r2SCAN+rVV10 run on AgBa2As (R-3m, rhombohedral) finished: cell volume per atom = 39 Å³ per atom
band alignment in G0W0 (on r2SCAN's bands) run on HfCs2I4Cl2(101) surface (I4/mmm, tetragonal), against: water (remark: about 0.3 eV less on a face of like energy; the crystal distorts in a learned potential) finished: E_CBM − E(H⁺/H₂) at pH 7 (G0W0, vacuum energy scale) = 1.13 eV, limiting driving force for water splitting at pH 7 on the most stable surface (G0W0) = 1.13 eV
r2SCAN+U run on W2SrO6 (C2/m, monoclinic) finished: compression modulus = 98 GPa
r2SCAN+rVV10 run on AuCsTeS2 (C2/m, monoclinic) finished: compression modulus = 19 GPa
HSE06+D3 run on Si2As4Se (Pnma, orthorhombic) finished: cell volume per atom = 23 Å³ per atom
r2SCAN+D4 run on LiBiO2(OH)2 (P21/c), (100) surface (remark: may be polar) finished: surface formation energy = 1.4 J/m^2
HSE06 fit to orders run on cubic Co3O4, transition: Néel finished: molecular-field Néel point (HSE06 fit to ordered spin states) = 34 K, Curie-Weiss temperature from HSE06 energy mapping = -43 K, HSE06 spin-wave bandwidth from exchange constants fitted to magnetic orderings = 8 meV, magnon velocity from HSE06 energy mapping = 2.3 km s⁻¹ [measured: Curie-Weiss temperature -53 K (spinel, fit with temperature-independent susceptibility term)]
PBEsol run on Tl2TeO6 (P4_2/mnm, tetragonal) finished: magnetic moment = 0.0 μB per atom
r2SCAN run on ZrSi (Cmcm, orthorhombic) finished: ΔE_f = -0.8 eV atom⁻¹ [measured: ZrSi (FeB type, Pnma): formation enthalpy -37 kcal/mol (298 K)]
r2SCAN+rVV10 run on Al2CaS4 (P-3m1, trigonal) finished: cell volume per atom = 22 Å³ per atom
HSE06 with spin-orbit coupling run on In8Te12S3 (C2/c, monoclinic) finished: difference between the direct and fundamental band gaps (HSE06+SOC) = 0.02 eV, HSE06 band gap reduction due to spin-orbit coupling = 0.09 eV
r2SCAN run on PtEr3 (Pnma, orthorhombic) finished: ΔE_f = -0.8 eV atom⁻¹